Calculations on Zn substituting for In in In2AlTe4 [I-42m] (1 in 8) with DFT-PBEsol yield a substitutional energy of -0.57 eV.
With TM, we obtain for the Fe$_\text{S}$ defect in gallium(II) sulfide [#166] (1 in 26) (remark: doubtful: it includes the strain energy of another functional's geometry) a substitutional energy of 4.64 eV.
Calculations on the Cd$_\text{Y}$ defect (site 1 of 3) in B-type yttrium(III) oxide (1 in 18) with MACE-MPA-0+D3(BJ) (machine-learned potential) yield a substitutional energy of 6.51 eV.
Calculations on the Ni$_\text{V}$ defect in CaV$_2$O$_4$ [#63] (1 in 12) with DFT-PBEsol (remark: doubtful: the cells may be in different spin or electronic states, so their differences needn't come from the stated change) yield a substitutional energy of 2.59 eV.
With PET-OMat-S (machine-learned potential), we obtain for the Pb$_\text{Mo}$ defect (6-fold site) in ordered W$_{0.5}$Mo$_{4.5}$Ge$_3$ [#5] (1 in 18) a substitutional energy of 3.98 eV.
Calculations on the N$_\text{O}$ defect in uranium oxytelluride [#129] (1 in 8) with DFT-HSE06 (remark: doubtful: it includes the strain energy of another functional's geometry) yield a substitutional energy of 3.30 eV.
Calculations on the Pb$_\text{Ni}$ defect in ilmenite nickel titanium oxide [#148] (1 in 8) with DFT-PBEsol (remark: not the ground state) yield a substitutional energy of 0.69 eV.
Calculations on the Ga$_\text{Mg}$ defect in Mg$_2$ZrO$_4$ [#141] (1 in 8) with DFT-PBEsol yield a substitutional energy of 4.19 eV.
Calculations on the Ga$_\text{Pd}$ defect in BaPdCl$_4$ [#60] (1 in 4) with rVV10 (remark: doubtful: it includes the strain energy of another functional's geometry) yield a substitutional energy of -0.46 eV.
With DFT-PBEsol, we obtain for the point defect Ca_Sc in cubic RuScK2O6 [No. 225] (1 of 4 replaced) a substitutional energy of 3.30 eV.
Calculations on the P$_\text{N}$ defect (next to 2 Ge and 2 Si) in ordered Sn$_{0.5}$GeSi$_{1.5}$N$_4$ [#44] (1 in 16) with MACE-MPA-0 (machine-learned potential) yield a substitutional energy of 3.58 eV.
Calculations on the Zr$_\text{Li}$ defect in antifluorite lithia (1 in 32) with DFT-PBEsol yield a substitutional energy of 5.82 eV.